Computed values

With PBE0-D3(BJ), we obtain for the gas-phase reaction WOCl4(NH2Me) → WOCl4 + MeNH2 a W-L bond length in the reactant (L = leaving ligand, bound through N) of 2.428 Å, a total Mayer-Wiberg bond order to the leaving ligand of 0.26, a relaxed force constant of the bond that breaks of 82 N/m, a Bader fragment charge of the leaving ligand before dissociation of 0.10 e and an electronic bond dissociation energy without fragment relaxation of 132 kJ/mol.